Computed values

Compound & Symmetry & System & Theory & Result \\
\hline
O1 Sc2 & I4$_{1}$/amd & - & r2SCAN & bulk modulus 121 GPa \\
In11TiMo12O48 & P1 & - & r2SCAN+U & energy of formation -2.01 eV/atom \\
delafossite CuFeO$_{2}$ & - & - & r2SCAN+U+rVV10, with faces that a learned potential relaxed and DFT didn't & formation energy of a 5 nm particle, from slabs that a learned potential relaxed and DFT didn't -1.172 eV per atom \\
PtSi15C16 & Cm & - & r2SCAN & energy of formation -0.13 eV/atom \\
B3 Ir7 Sn4 & P6$_{3}$/m & - & r2SCAN & net moment 0.00 μB/atom \\
Cu1 Te1 Tl1 & P$\bar{6}$m2 & - & r2SCAN+rVV10 & volume 27.3 Å³/atom \\
Ti$_{2}$SnC MAX phase & - & (10$\bar{1}$0) facet, slab: large & RPBE & adsorption energy of H by RPBE 0.13 eV; adsorption energy of OH by RPBE -0.87 eV; adsorption energy of H less that of OH by RPBE 1.00 eV \\
ScHf & P-6m2 & - & PBEsol & density 8.35 g/cm³; energy above competing phases 22 meV/atom; states at Fermi level 1.48 per eV per atom \\
Bi1 Nd5 Ni2 & I4/mcm & - & r2SCAN & energy of formation -0.43 eV/atom \\
orthorhombic Ba2SiO4 & Pnma & - & G0W0 from r2SCAN (with r2SCAN's spin-orbit coupling added) & calculated least direct gap by G0W0 with spin-orbit coupling 7.52 eV; calculated excess of the least direct gap over the band gap by G0W0 with spin-orbit coupling 0.00 eV \\
Ba1 Ga4 Pd6 & P$\bar{6}$m2 & (11$\bar{2}$0) facet & r2SCAN & surface energy 1.09 J/m2 \\
Sb1 Si2 Ti5 & I4/mcm & - & PBEsol & calculated band gap 0.00 eV \\
BiCuSe2 & Pnma & - & the study of doping limits (r2SCAN+rVV10, against HSE06's band edges) & n-type doping limit below the conduction-band bottom 0.22 eV; p-type doping limit above the valence-band top -0.13 eV \\
Au2 Ba1 Se4 Si1 & C222$_{1}$ & - & HSE06 & calculated band gap 1.60 eV \\
quartz (SiO$_{2}$) & P3$_{2}$21 & - & r2SCAN+U & net moment 0.00 μB/atom \\
scheelite-type ScVO$_{4}$ & I4$_{1}$/a & point defect H$_\text{i}$ & the study of a defect in HSE06 (with r2SCAN's lattice and size correction) & defect's deepest level by HSE06, from the nearer band edge 1.71 eV; interstitial hydrogen's donor level below the conduction-band bottom, by HSE06 1.71 eV; formation energy of interstitial H⁺ at the valence-band top, from H2 gas, by HSE06 -1.92 eV \\